Crystal; Symmetry; Case; Functional; E_g (DMFT, paramagnetic) [eV]; DMFT long-time local moment along one axis in the paramagnetic state, maximum over sites [μB]; Maximum instantaneous local moment along a single axis (DMFT) [μB]
tetragonal Ac2NiO6Tc; P4/mmm; double counting: following, kelvin: 600; PBEsol+DMFT at 600 K, paramagnetic; 0.8; 2.5; 2.79
Na3MgMnO5; Cm; double counting: following, kelvin: 600; PBEsol+DMFT at 600 K, paramagnetic; 0.0; 2.2; 2.64
La2Mn2O3S2; I4/mmm; double counting: following, kelvin: 600; PBEsol+DMFT at 600 K, paramagnetic; 3.1; 4.8; 4.78
rutile CrO2; P42/mnm; double counting: following, kelvin: 600; PBEsol+DMFT at 600 K, paramagnetic; 0.0; 1.9; 2.37
tetragonal B2CoO4; I-42d; double counting: following, kelvin: 600; PBEsol+DMFT at 600 K, paramagnetic; 5.7; 2.9; 2.88
monoclinic CrLi2O3; C2/c; double counting: following, kelvin: 600; PBEsol+DMFT at 600 K, paramagnetic; 1.0; 1.9; 2.31
CrNbVO6; P-421m; double counting: following, kelvin: 600; PBEsol+DMFT at 600 K, paramagnetic; 0.6; 2.9; 3.07
FeO2; I-42d; double counting: following, kelvin: 600; PBEsol+DMFT at 600 K, paramagnetic; 0.0; 3.6; 3.79